Relaxed structures from a DFT study of these cases:
- (1,3-cyclohexadiene)(p-cymene)ruthenium adsorbed on a full inhibitor layer of aniline (bound by aniline → C6H6N* + ½ H2; 4.5 per nm²) on bare TiN(100)
- the reaction Ru(cymene)(chd) → Ru(chd)* + cymene* (Ru(cymene)(chd) = (1,3-cyclohexadiene)(p-cymene)ruthenium) at a full inhibitor layer of aniline (bound by aniline → C6H6N* + ½ H2; 4.5 per nm²) on bare TiN(100)
- the reaction Ru(cymene)(chd) → Ru(cymene)* + chd* (Ru(cymene)(chd) = (1,3-cyclohexadiene)(p-cymene)ruthenium) at a full inhibitor layer of aniline (bound by aniline → C6H6N* + ½ H2; 4.5 per nm²) on bare TiN(100)
- the reaction [C6H6N]* + Ru(cymene)(chd) → [C6H6N]Ru(cymene)* + chd (Ru(cymene)(chd) = (1,3-cyclohexadiene)(p-cymene)ruthenium) at a full inhibitor layer of aniline (bound by aniline → C6H6N* + ½ H2; 4.5 per nm²) on bare TiN(100)
- (1,3-cyclohexadiene)(p-cymene)ruthenium adsorbed on a full inhibitor layer of aniline (bound by aniline → C6H6N* + ½ H2; 4.5 per nm²), less one molecule per cell, on bare TiN(100)
- the reaction [C6H6N]* + Ru(cymene)(chd) → [C6H6N]Ru(cymene)* + chd (Ru(cymene)(chd) = (1,3-cyclohexadiene)(p-cymene)ruthenium) at a full inhibitor layer of aniline (bound by aniline → C6H6N* + ½ H2; 4.5 per nm²), less one molecule per cell, on bare TiN(100)
- the reaction Ru(cymene)(chd) → Ru(chd)* + cymene* (Ru(cymene)(chd) = (1,3-cyclohexadiene)(p-cymene)ruthenium) at a full inhibitor layer of aniline (bound by aniline → C6H6N* + ½ H2; 4.5 per nm²), less one molecule per cell, on bare TiN(100)
- the reaction Ru(cymene)(chd) → Ru(cymene)* + chd* (Ru(cymene)(chd) = (1,3-cyclohexadiene)(p-cymene)ruthenium) at a full inhibitor layer of aniline (bound by aniline → C6H6N* + ½ H2; 4.5 per nm²), less one molecule per cell, on bare TiN(100)

They can include metastable forms and reference structures, such as a clean host or a free molecule. Learned potentials proposed many of the starting structures, and made any amorphous part.

A slab (C64H70N88RuTi80), relaxed in r2SCAN+rVV10 with the first 80 atoms held:
303
Lattice="13.3585 0 0 0 13.3585 0 0 0 32.5" pbc="T T F"
N 0 0 6
N 6.679 0 6
Ti 4.676 0.668 6
Ti 11.355 0.668 6
N 2.672 1.336 6
N 9.351 1.336 6
Ti 0.668 2.004 6
Ti 7.347 2.004 6
N 5.343 2.672 6
N 12.023 2.672 6
Ti 3.34 3.34 6
Ti 10.019 3.34 6
N 1.336 4.008 6
N 8.015 4.008 6
Ti 6.011 4.676 6
Ti 12.691 4.676 6
N 4.008 5.343 6
N 10.687 5.343 6
Ti 2.004 6.011 6
Ti 8.683 6.011 6
N 0 6.679 6
N 6.679 6.679 6
Ti 4.676 7.347 6
Ti 11.355 7.347 6
N 2.672 8.015 6
N 9.351 8.015 6
Ti 0.668 8.683 6
Ti 7.347 8.683 6
N 5.343 9.351 6
N 12.023 9.351 6
Ti 3.34 10.019 6
Ti 10.019 10.019 6
N 1.336 10.687 6
N 8.015 10.687 6
Ti 6.011 11.355 6
Ti 12.691 11.355 6
N 4.008 12.023 6
N 10.687 12.023 6
Ti 2.004 12.691 6
Ti 8.683 12.691 6
Ti 0 0 8.112
Ti 6.679 0 8.112
N 4.676 0.668 8.112
N 11.355 0.668 8.112
Ti 2.672 1.336 8.112
Ti 9.351 1.336 8.112
N 0.668 2.004 8.112
N 7.347 2.004 8.112
Ti 5.343 2.672 8.112
Ti 12.023 2.672 8.112
N 3.34 3.34 8.112
N 10.019 3.34 8.112
Ti 1.336 4.008 8.112
Ti 8.015 4.008 8.112
N 6.011 4.676 8.112
N 12.691 4.676 8.112
Ti 4.008 5.343 8.112
Ti 10.687 5.343 8.112
N 2.004 6.011 8.112
N 8.683 6.011 8.112
Ti 0 6.679 8.112
Ti 6.679 6.679 8.112
N 4.676 7.347 8.112
N 11.355 7.347 8.112
Ti 2.672 8.015 8.112
Ti 9.351 8.015 8.112
N 0.668 8.683 8.112
N 7.347 8.683 8.112
Ti 5.343 9.351 8.112
Ti 12.023 9.351 8.112
N 3.34 10.019 8.112
N 10.019 10.019 8.112
Ti 1.336 10.687 8.112
Ti 8.015 10.687 8.112
N 6.011 11.355 8.112
N 12.691 11.355 8.112
Ti 4.008 12.023 8.112
Ti 10.687 12.023 8.112
N 2.004 12.691 8.112
N 8.683 12.691 8.112
Ti 4.7 0.65 10.221
Ti 11.379 0.651 10.22
N 2.678 1.329 10.237
N 9.357 1.33 10.237
Ti 0.67 2.004 10.23
Ti 7.349 2.003 10.23
N 5.338 2.677 10.241
N 12.018 2.678 10.241
Ti 3.312 3.355 10.221
Ti 9.991 3.355 10.222
Ti 6.056 4.687 10.229
Ti 12.736 4.687 10.23
N 4.008 5.343 10.249
N 10.687 5.343 10.249
Ti 1.96 6.004 10.222
Ti 8.64 6.004 10.222
Ti 4.7 7.33 10.221
Ti 11.379 7.329 10.223
N 2.678 8.009 10.236
N 9.357 8.008 10.238
Ti 0.669 8.681 10.231
Ti 7.349 8.682 10.232
N 5.338 9.357 10.242
N 12.017 9.356 10.242
Ti 3.311 10.034 10.222
Ti 9.99 10.033 10.222
Ti 6.056 11.365 10.23
Ti 12.735 11.365 10.229
N 4.007 12.022 10.249
N 10.687 12.022 10.249
Ti 1.961 12.683 10.22
Ti 8.64 12.683 10.221
N 6.676 0.006 10.258
N 13.356 0.006 10.258
N 1.339 4.002 10.255
N 8.018 4.002 10.255
N 6.677 6.686 10.259
N 13.356 6.685 10.26
N 1.338 10.68 10.255
N 8.018 10.681 10.256
Ti 2.663 1.342 12.224
Ti 9.343 1.342 12.223
Ti 5.351 2.663 12.223
Ti 12.032 2.662 12.223
Ti 4.002 5.345 12.239
Ti 10.68 5.344 12.24
Ti 2.666 8.022 12.221
Ti 9.342 8.02 12.226
Ti 5.352 9.343 12.226
Ti 12.029 9.342 12.225
Ti 3.999 12.023 12.239
Ti 10.681 12.025 12.238
N 4.644 0.668 12.324
N 11.324 0.668 12.325
N 0.672 2.007 12.328
N 7.349 2.006 12.33
N 3.362 3.331 12.333
N 10.041 3.331 12.336
N 6.004 4.679 12.34
N 12.687 4.679 12.337
N 2.016 6.016 12.327
N 8.694 6.015 12.326
N 4.646 7.348 12.326
N 11.325 7.347 12.329
N 0.669 8.683 12.332
N 7.35 8.686 12.333
N 3.36 10.01 12.337
N 10.041 10.011 12.334
N 6.006 11.358 12.342
N 12.681 11.357 12.344
N 2.015 12.695 12.322
N 8.694 12.696 12.324
Ti 1.372 4.002 12.538
Ti 8.047 4.002 12.534
Ti 6.65 6.67 12.523
Ti 13.331 6.671 12.529
Ti 1.365 10.679 12.531
Ti 8.052 10.683 12.536
Ti 6.65 13.348 12.522
Ti 13.331 13.345 12.515
H 2.865 1.742 14.445
H 9.471 1.722 14.441
H 2.714 8.371 14.426
H 9.594 8.463 14.441
N 6.573 0.182 14.487
N 13.27 0.185 14.478
N 1.449 4.038 14.5
N 8.102 4.042 14.496
H 11.854 4.571 14.533
N 13.258 6.843 14.505
N 6.586 6.86 14.492
N 1.42 10.731 14.495
N 8.134 10.729 14.5
H 5.149 4.596 14.611
H 5.198 11.243 14.606
H 0.466 0.998 14.741
H 11.866 11.258 14.691
H 7.113 0.998 14.77
H 1.067 4.927 14.822
H 7.727 4.935 14.814
H 0.44 7.652 14.809
H 7.145 7.664 14.775
H 1.046 11.627 14.807
H 7.738 11.612 14.823
C 2.466 2.022 15.419
C 9.092 2.016 15.418
C 2.431 8.718 15.417
C 9.183 8.729 15.415
C 5.206 5.145 15.546
C 11.893 5.081 15.49
C 5.238 11.793 15.542
C 1.772 3.24 15.567
C 8.415 3.243 15.563
C 5.939 6.347 15.595
C 12.617 6.287 15.591
C 8.468 9.934 15.564
C 1.78 9.959 15.565
C 11.903 11.856 15.597
C 5.937 13.015 15.59
C 12.613 13.072 15.593
H 3.284 0.272 16.341
H 9.909 0.268 16.341
H 3.285 6.986 16.338
H 10.026 6.989 16.332
C 2.762 1.208 16.503
C 9.396 1.209 16.502
H 10.845 3.522 16.509
C 2.796 7.939 16.502
C 9.488 7.914 16.496
H 4.153 3.642 16.644
C 11.347 4.475 16.611
H 4.234 10.259 16.638
C 4.667 4.593 16.701
C 4.715 11.226 16.695
C 6.026 0.309 16.837
C 12.695 0.431 16.803
H 13.211 1.384 16.812
C 6.051 6.993 16.843
H 10.853 10.401 16.761
C 11.355 11.36 16.775
H 6.53 1.267 16.891
C 1.43 3.618 16.884
C 8.087 3.633 16.881
C 12.715 6.88 16.868
H 6.586 7.934 16.898
C 8.113 10.301 16.882
C 1.532 10.388 16.888
H 0.916 4.561 17.039
H 7.585 4.582 17.034
H 13.251 7.819 16.97
H 7.582 11.234 17.039
H 1.048 11.348 17.043
C 2.404 1.597 17.788
C 9.058 1.612 17.789
C 9.117 8.291 17.782
C 2.552 8.39 17.794
C 11.464 5.065 17.864
C 4.809 5.23 17.929
C 4.835 11.87 17.922
C 1.749 2.815 17.966
C 8.41 2.834 17.964
C 12.145 6.274 17.976
C 5.501 6.438 17.986
C 8.437 9.496 17.96
C 1.927 9.624 17.972
C 11.467 12.07 17.966
C 5.488 13.099 17.979
C 12.136 13.293 17.965
H 2.634 0.958 18.632
H 9.299 0.982 18.635
H 9.356 7.653 18.624
H 2.854 7.786 18.64
H 11.033 4.588 18.735
H 4.388 4.785 18.822
H 4.422 11.418 18.816
H 5.578 0.268 18.922
H 12.228 0.51 18.879
H 12.226 6.752 18.944
H 5.614 6.96 18.93
H 11.047 11.676 18.883
H 1.469 3.141 18.962
H 8.145 3.17 18.96
H 8.14 9.81 18.955
H 1.744 10.004 18.972
H 0.109 8.611 19.428
H 11.168 9.496 19.51
H 0.497 11.853 19.653
H 1.131 6.197 19.864
C 12.949 8.634 20.379
C 11.635 9.151 20.425
H 2.621 5.8 20.728
H 2.203 8.263 20.715
H 2.693 11.345 20.699
C 0.613 11.846 20.735
C 1.614 6.208 20.844
H 9.45 10.641 20.956
H 12.002 12.852 21.027
H 2.389 13.05 20.967
C 2.034 12.042 21.227
C 1.668 7.625 21.428
H 1.053 5.543 21.506
C 0.274 8.2 21.546
C 12.874 12.39 21.48
H 8.823 9.108 21.57
C 10.961 9.296 21.667
C 9.582 9.881 21.727
Ru 12.944 10.291 21.833
H 3.481 7.354 22.566
C 2.443 7.643 22.739
H 9.395 10.341 22.698
C 2.109 11.808 22.741
C 12.921 8.297 22.776
C 11.604 8.808 22.836
C 12.944 12.145 22.879
H 2.836 11.025 22.972
H 2.431 8.638 23.19
C 0.748 11.405 23.276
H 2.46 12.711 23.259
H 2.025 6.934 23.458
H 12.134 12.411 23.549
H 0.055 8.025 23.701
H 11.112 8.904 23.797
H 0.751 11.037 24.301

A slab (C64H70N88RuTi80), relaxed in r2SCAN+rVV10 with the first 80 atoms held:
303
Lattice="13.3585 0 0 0 13.3585 0 0 0 32.5" pbc="T T F"
N 0 0 6
N 6.679 0 6
Ti 4.676 0.668 6
Ti 11.355 0.668 6
N 2.672 1.336 6
N 9.351 1.336 6
Ti 0.668 2.004 6
Ti 7.347 2.004 6
N 5.343 2.672 6
N 12.023 2.672 6
Ti 3.34 3.34 6
Ti 10.019 3.34 6
N 1.336 4.008 6
N 8.015 4.008 6
Ti 6.011 4.676 6
Ti 12.691 4.676 6
N 4.008 5.343 6
N 10.687 5.343 6
Ti 2.004 6.011 6
Ti 8.683 6.011 6
N 0 6.679 6
N 6.679 6.679 6
Ti 4.676 7.347 6
Ti 11.355 7.347 6
N 2.672 8.015 6
N 9.351 8.015 6
Ti 0.668 8.683 6
Ti 7.347 8.683 6
N 5.343 9.351 6
N 12.023 9.351 6
Ti 3.34 10.019 6
Ti 10.019 10.019 6
N 1.336 10.687 6
N 8.015 10.687 6
Ti 6.011 11.355 6
Ti 12.691 11.355 6
N 4.008 12.023 6
N 10.687 12.023 6
Ti 2.004 12.691 6
Ti 8.683 12.691 6
Ti 0 0 8.112
Ti 6.679 0 8.112
N 4.676 0.668 8.112
N 11.355 0.668 8.112
Ti 2.672 1.336 8.112
Ti 9.351 1.336 8.112
N 0.668 2.004 8.112
N 7.347 2.004 8.112
Ti 5.343 2.672 8.112
Ti 12.023 2.672 8.112
N 3.34 3.34 8.112
N 10.019 3.34 8.112
Ti 1.336 4.008 8.112
Ti 8.015 4.008 8.112
N 6.011 4.676 8.112
N 12.691 4.676 8.112
Ti 4.008 5.343 8.112
Ti 10.687 5.343 8.112
N 2.004 6.011 8.112
N 8.683 6.011 8.112
Ti 0 6.679 8.112
Ti 6.679 6.679 8.112
N 4.676 7.347 8.112
N 11.355 7.347 8.112
Ti 2.672 8.015 8.112
Ti 9.351 8.015 8.112
N 0.668 8.683 8.112
N 7.347 8.683 8.112
Ti 5.343 9.351 8.112
Ti 12.023 9.351 8.112
N 3.34 10.019 8.112
N 10.019 10.019 8.112
Ti 1.336 10.687 8.112
Ti 8.015 10.687 8.112
N 6.011 11.355 8.112
N 12.691 11.355 8.112
Ti 4.008 12.023 8.112
Ti 10.687 12.023 8.112
N 2.004 12.691 8.112
N 8.683 12.691 8.112
Ti 4.7 0.652 10.221
Ti 11.378 0.652 10.22
N 2.679 1.33 10.237
N 9.357 1.33 10.237
Ti 0.671 2.005 10.23
Ti 7.35 2.003 10.231
N 5.339 2.678 10.241
N 12.018 2.678 10.241
Ti 3.312 3.355 10.221
Ti 9.991 3.355 10.222
Ti 6.057 4.687 10.23
Ti 12.736 4.687 10.229
N 4.008 5.344 10.249
N 10.687 5.344 10.249
Ti 1.961 6.006 10.222
Ti 8.641 6.005 10.222
Ti 4.7 7.331 10.223
Ti 11.38 7.331 10.223
N 2.678 8.009 10.237
N 9.358 8.009 10.238
Ti 0.67 8.682 10.232
Ti 7.35 8.682 10.232
N 5.338 9.357 10.242
N 12.017 9.357 10.242
Ti 3.311 10.033 10.223
Ti 9.99 10.034 10.223
Ti 6.057 11.365 10.23
Ti 12.735 11.365 10.229
N 4.008 12.023 10.248
N 10.687 12.022 10.249
Ti 1.962 12.684 10.22
Ti 8.64 12.684 10.221
N 6.677 0.007 10.259
N 13.356 0.007 10.257
N 1.339 4.003 10.254
N 8.018 4.002 10.255
N 6.677 6.686 10.259
N 13.356 6.686 10.259
N 1.338 10.681 10.255
N 8.018 10.681 10.256
Ti 2.664 1.343 12.224
Ti 9.343 1.343 12.224
Ti 5.353 2.664 12.224
Ti 12.033 2.663 12.223
Ti 4.003 5.347 12.238
Ti 10.681 5.345 12.239
Ti 2.662 8.022 12.226
Ti 9.344 8.021 12.225
Ti 5.353 9.343 12.225
Ti 12.032 9.343 12.225
Ti 4.001 12.025 12.238
Ti 10.681 12.025 12.238
N 4.646 0.669 12.325
N 11.325 0.669 12.324
N 0.673 2.009 12.327
N 7.35 2.006 12.33
N 3.363 3.332 12.333
N 10.041 3.331 12.335
N 6.005 4.68 12.343
N 12.688 4.679 12.338
N 2.016 6.017 12.325
N 8.696 6.016 12.325
N 4.647 7.349 12.329
N 11.327 7.348 12.33
N 0.67 8.685 12.333
N 7.351 8.686 12.332
N 3.361 10.013 12.334
N 10.04 10.011 12.336
N 6.006 11.359 12.342
N 12.683 11.359 12.343
N 2.016 12.696 12.322
N 8.695 12.696 12.324
Ti 1.373 4.003 12.537
Ti 8.048 4.002 12.534
Ti 6.652 6.669 12.524
Ti 13.331 6.67 12.524
Ti 1.368 10.685 12.531
Ti 8.05 10.682 12.537
Ti 6.65 13.348 12.522
Ti 13.331 13.347 12.511
H 9.505 1.735 14.439
H 2.886 1.763 14.447
H 2.911 8.493 14.399
N 6.577 0.178 14.488
N 13.273 0.195 14.473
N 1.451 4.045 14.499
N 8.108 4.039 14.497
H 11.844 4.578 14.547
N 13.27 6.842 14.498
N 6.603 6.863 14.494
H 9.573 8.461 14.461
N 1.422 10.728 14.496
N 8.116 10.729 14.502
H 5.152 4.608 14.625
H 5.153 11.264 14.617
H 0.477 1.002 14.739
H 11.843 11.284 14.663
H 7.133 0.984 14.77
H 1.068 4.935 14.817
H 7.728 4.93 14.816
H 0.47 7.641 14.799
H 7.166 7.666 14.772
H 1.019 11.604 14.825
H 7.712 11.611 14.815
C 2.478 2.037 15.42
C 9.116 2.021 15.415
C 2.503 8.735 15.378
C 9.185 8.749 15.437
C 11.891 5.098 15.498
C 1.771 9.927 15.55
C 5.207 11.818 15.55
C 1.776 3.25 15.566
C 8.428 3.241 15.562
C 5.224 5.155 15.561
C 12.625 6.298 15.587
C 5.969 6.35 15.604
C 8.463 9.951 15.574
C 11.895 11.868 15.578
C 5.932 13.025 15.593
C 12.62 13.076 15.585
H 3.301 0.291 16.342
H 9.948 0.28 16.336
H 3.412 7.015 16.269
H 10.061 7.038 16.375
C 2.852 7.925 16.447
C 2.774 1.223 16.503
C 9.426 1.214 16.499
H 10.835 3.556 16.537
C 9.518 7.961 16.53
C 11.345 4.505 16.628
H 4.155 3.668 16.665
C 4.683 4.611 16.718
H 4.164 10.315 16.655
H 10.85 10.401 16.732
C 4.672 11.268 16.707
C 6.037 0.321 16.837
C 12.718 0.416 16.804
H 13.242 1.365 16.821
C 11.358 11.357 16.753
H 6.563 1.268 16.887
C 1.426 3.625 16.883
C 8.095 3.626 16.881
C 12.733 6.9 16.858
C 6.099 6.993 16.852
H 13.274 7.836 16.949
H 6.647 7.928 16.905
C 1.425 10.275 16.876
C 8.116 10.336 16.89
H 0.906 4.565 17.037
H 7.585 4.57 17.036
H 0.876 11.195 17.047
H 7.574 11.264 17.036
C 2.506 8.292 17.741
C 2.408 1.608 17.788
C 9.084 1.613 17.786
C 9.168 8.362 17.815
C 11.474 5.105 17.876
C 4.837 5.249 17.945
C 1.795 9.475 17.943
C 4.81 11.913 17.931
C 1.743 2.821 17.964
C 8.425 2.829 17.963
C 12.165 6.309 17.974
C 5.547 6.447 17.998
C 8.469 9.558 17.979
C 11.494 12.045 17.954
C 5.491 13.127 17.982
C 12.17 13.264 17.964
H 2.634 0.968 18.632
H 9.33 0.983 18.632
H 2.799 7.666 18.574
H 9.432 7.748 18.667
H 11.042 4.638 18.752
H 4.414 4.812 18.841
H 4.389 11.474 18.827
H 5.595 0.297 18.924
H 12.275 0.467 18.885
H 12.255 6.798 18.935
H 5.671 6.968 18.941
H 1.515 9.779 18.947
H 11.087 11.637 18.87
H 1.453 3.141 18.959
H 8.156 3.161 18.959
H 8.18 9.887 18.972
H 12.424 8.95 19.443
H 0.551 11.799 19.602
H 0.917 7.575 19.787
H 10.424 10.134 20.279
C 12.228 8.964 20.51
H 2.747 11.045 20.463
H 1.4 5.349 20.7
C 0.757 11.81 20.671
H 2.684 12.77 20.741
H 13.023 5.661 20.824
C 0.911 7.456 20.874
H 3.06 7.221 21.005
C 11.093 9.656 20.985
C 2.228 11.816 21.041
H 2.507 8.905 21.122
H 12.357 13.119 21.078
C 0.646 5.978 21.181
C 2.28 7.876 21.402
C 13.14 8.314 21.398
C 13.186 12.544 21.476
Ru 12.949 10.482 21.94
H 9.437 11.398 22.206
H 0.689 5.792 22.257
C 10.876 9.815 22.378
H 2.32 7.812 22.493
C 2.402 11.574 22.544
H 2.982 10.664 22.724
C 12.881 8.435 22.785
C 9.699 10.589 22.889
C 13.348 12.344 22.876
H 8.823 9.941 22.991
H 2.967 12.393 23.01
C 1.048 11.436 23.211
C 11.772 9.167 23.273
H 0.216 8 23.495
H 12.654 12.762 23.598
H 9.909 11.021 23.867
H 1.083 11.107 24.248
H 11.636 9.285 24.342

A slab (C58H64N87RuTi80), relaxed in r2SCAN+rVV10 with the first 80 atoms held:
290
Lattice="13.3585 0 0 0 13.3585 0 0 0 30" pbc="T T F"
N 0 0 6
N 6.679 0 6
Ti 4.676 0.668 6
Ti 11.355 0.668 6
N 2.672 1.336 6
N 9.351 1.336 6
Ti 0.668 2.004 6
Ti 7.347 2.004 6
N 5.343 2.672 6
N 12.023 2.672 6
Ti 3.34 3.34 6
Ti 10.019 3.34 6
N 1.336 4.008 6
N 8.015 4.008 6
Ti 6.011 4.676 6
Ti 12.691 4.676 6
N 4.008 5.343 6
N 10.687 5.343 6
Ti 2.004 6.011 6
Ti 8.683 6.011 6
N 0 6.679 6
N 6.679 6.679 6
Ti 4.676 7.347 6
Ti 11.355 7.347 6
N 2.672 8.015 6
N 9.351 8.015 6
Ti 0.668 8.683 6
Ti 7.347 8.683 6
N 5.343 9.351 6
N 12.023 9.351 6
Ti 3.34 10.019 6
Ti 10.019 10.019 6
N 1.336 10.687 6
N 8.015 10.687 6
Ti 6.011 11.355 6
Ti 12.691 11.355 6
N 4.008 12.023 6
N 10.687 12.023 6
Ti 2.004 12.691 6
Ti 8.683 12.691 6
Ti 0 0 8.112
Ti 6.679 0 8.112
N 4.676 0.668 8.112
N 11.355 0.668 8.112
Ti 2.672 1.336 8.112
Ti 9.351 1.336 8.112
N 0.668 2.004 8.112
N 7.347 2.004 8.112
Ti 5.343 2.672 8.112
Ti 12.023 2.672 8.112
N 3.34 3.34 8.112
N 10.019 3.34 8.112
Ti 1.336 4.008 8.112
Ti 8.015 4.008 8.112
N 6.011 4.676 8.112
N 12.691 4.676 8.112
Ti 4.008 5.343 8.112
Ti 10.687 5.343 8.112
N 2.004 6.011 8.112
N 8.683 6.011 8.112
Ti 0 6.679 8.112
Ti 6.679 6.679 8.112
N 4.676 7.347 8.112
N 11.355 7.347 8.112
Ti 2.672 8.015 8.112
Ti 9.351 8.015 8.112
N 0.668 8.683 8.112
N 7.347 8.683 8.112
Ti 5.343 9.351 8.112
Ti 12.023 9.351 8.112
N 3.34 10.019 8.112
N 10.019 10.019 8.112
Ti 1.336 10.687 8.112
Ti 8.015 10.687 8.112
N 6.011 11.355 8.112
N 12.691 11.355 8.112
Ti 4.008 12.023 8.112
Ti 10.687 12.023 8.112
N 2.004 12.691 8.112
N 8.683 12.691 8.112
N 13.356 0.007 10.241
Ti 4.686 0.657 10.23
Ti 11.345 0.666 10.231
N 9.351 1.332 10.237
Ti 0.689 2.026 10.215
Ti 7.356 1.992 10.235
N 5.342 2.678 10.242
N 12.018 2.679 10.241
Ti 3.315 3.345 10.232
Ti 9.987 3.359 10.225
Ti 6.055 4.691 10.231
Ti 12.725 4.686 10.222
N 4.009 5.344 10.249
N 10.688 5.344 10.246
Ti 1.966 6.012 10.228
Ti 8.647 6.004 10.222
Ti 4.7 7.336 10.226
Ti 11.388 7.329 10.222
N 2.681 8.008 10.247
N 9.36 8.009 10.236
Ti 0.677 8.677 10.222
Ti 7.347 8.678 10.231
N 5.338 9.359 10.241
N 12.016 9.352 10.236
Ti 3.308 10.031 10.234
Ti 9.983 10.038 10.216
Ti 12.73 11.34 10.213
Ti 6.055 11.366 10.235
N 10.688 12.024 10.243
Ti 1.994 12.687 10.228
Ti 8.643 12.685 10.217
N 6.672 0.005 10.259
N 2.678 1.332 10.252
N 1.339 4.012 10.257
N 8.016 4 10.258
N 0.001 6.683 10.255
N 6.68 6.685 10.262
N 1.338 10.684 10.253
N 8.016 10.681 10.253
N 4.014 12.02 10.25
Ti 9.35 1.333 12.248
Ti 5.351 2.66 12.222
Ti 12.034 2.658 12.222
Ti 4.01 5.353 12.241
Ti 9.352 8.023 12.21
Ti 5.36 9.343 12.224
Ti 12.036 9.358 12.222
Ti 3.986 12.029 12.25
Ti 10.69 12.031 12.226
Ti 13.351 13.354 12.233
N 4.648 0.67 12.335
Ti 2.652 1.35 12.296
N 0.656 1.991 12.292
N 7.345 1.987 12.318
N 3.36 3.35 12.346
N 10.036 3.339 12.328
N 6.014 4.679 12.347
N 12.671 4.672 12.32
Ti 10.691 5.335 12.255
N 8.704 6.017 12.328
N 4.659 7.352 12.343
N 11.347 7.366 12.321
Ti 2.661 8.024 12.253
N 0.668 8.673 12.298
N 7.359 8.682 12.329
N 10.037 10.017 12.333
N 6.016 11.352 12.34
N 12.673 11.368 12.344
N 1.998 12.695 12.342
N 8.697 12.7 12.313
N 11.358 0.669 12.387
N 2.015 6.02 12.354
N 3.351 10.026 12.356
Ti 1.365 4.025 12.486
Ti 8.039 3.994 12.513
Ti 6.669 6.669 12.517
Ti 13.328 6.688 12.517
Ti 1.338 10.685 12.497
Ti 6.656 13.341 12.517
Ti 8.063 10.674 12.55
H 9.934 1.973 14.274
H 10.598 6.434 14.288
H 3.155 8.846 14.404
N 6.544 0.1 14.499
N 1.218 3.805 14.471
N 8.01 3.85 14.487
H 4.959 4.785 14.513
N 13.27 6.626 14.492
N 6.69 6.839 14.507
N 1.099 10.548 14.463
N 8.159 10.778 14.499
H 3.281 2.144 14.612
H 5.333 11.067 14.595
H 10.02 8.828 14.661
H 7.616 11.613 14.732
H 7.048 0.925 14.819
H 0.45 4.373 14.819
H 7.303 7.595 14.805
H 0.387 11.186 14.805
H 7.413 4.566 14.89
H 0.824 6.8 14.912
C 2.34 1.719 14.959
C 1.211 2.569 15.056
C 9.349 1.941 15.19
C 11.021 5.987 15.184
C 2.488 8.724 15.258
C 12.403 6.124 15.429
C 1.428 9.64 15.427
H 3.198 13.171 15.433
C 2.314 0.432 15.49
C 8.421 2.973 15.451
C 5.124 5.243 15.485
C 5.173 11.685 15.472
C 5.765 12.963 15.525
C 6.045 6.309 15.597
C 9.749 9.291 15.608
C 8.79 10.322 15.631
C 0.064 2.061 15.702
H 12.548 2.7 15.806
H 10.37 0.201 15.902
H 9.092 5.537 15.968
H 3.67 7.162 16.111
C 1.174 13.304 16.114
C 0.055 0.773 16.215
C 9.685 1.003 16.159
C 10.154 5.544 16.173
C 2.835 7.83 16.263
H 3.753 3.926 16.474
H 4.077 10.168 16.51
C 4.47 4.731 16.598
C 4.489 11.167 16.566
H 1.182 12.315 16.553
C 5.579 0.352 16.705
H 12.519 0.408 16.708
C 12.868 5.721 16.7
H 11.14 8.101 16.718
C 0.722 9.587 16.65
H 6.002 1.348 16.761
C 7.936 3.068 16.776
C 10.394 8.884 16.77
H 13.232 10.251 16.793
H 0.569 5.806 16.912
C 6.294 6.811 16.894
C 8.494 10.903 16.885
H 7.748 11.691 16.931
H 7.247 3.872 17.022
H 7.003 7.626 17.01
C 9.162 1.092 17.442
C 10.63 5.16 17.418
C 2.145 7.814 17.469
C 1.081 8.698 17.647
C 8.311 2.155 17.744
C 11.999 5.245 17.666
C 4.343 11.908 17.73
H 1.235 3.646 17.759
C 4.887 13.189 17.784
C 4.717 5.253 17.863
C 5.639 6.291 17.997
C 10.093 9.473 17.992
C 9.131 10.481 18.037
H 9.415 0.354 18.193
H 9.943 4.811 18.178
H 2.429 7.117 18.248
H 2.309 1.495 18.475
H 12.4 4.929 18.623
H 0.514 8.683 18.573
H 3.818 11.494 18.581
H 4.775 0.431 18.678
H 11.899 1.222 18.674
H 7.909 2.256 18.748
C 1.687 3.53 18.738
H 4.19 4.866 18.725
H 0.413 12.994 18.73
H 10.594 9.146 18.894
H 5.843 6.71 18.976
H 8.872 10.944 18.984
C 2.345 2.334 19.171
H 12.753 10.791 19.267
H 11.533 12.065 19.271
H 4.473 2.628 19.377
H 11.058 3.343 19.625
H 0.985 5.431 19.601
C 12.171 1.491 19.688
C 1.541 4.512 19.761
H 1.797 11.316 19.811
C 12.428 11.7 19.778
C 0.19 12.745 19.773
C 3.602 2.414 20.015
C 11.709 2.715 20.222
C 13.058 0.663 20.418
Ru 0.576 2.713 20.368
C 1.46 12.177 20.392
H 2.258 12.922 20.406
H 3.791 1.435 20.467
H 12.152 11.435 20.803
C 2.08 4.116 21.03
H 4.236 4.245 21.019
C 3.453 3.478 21.108
H 11.345 5.126 21.336
H 1.288 11.832 21.415
C 12.056 3.113 21.541
C 0.064 1.053 21.739
H 1.826 4.753 21.876
H 3.582 3.032 22.098
C 11.545 4.395 22.121
H 0.743 0.449 22.324
C 12.924 2.267 22.276
H 10.612 4.232 22.669
H 12.267 4.827 22.815
H 13.255 2.585 23.258
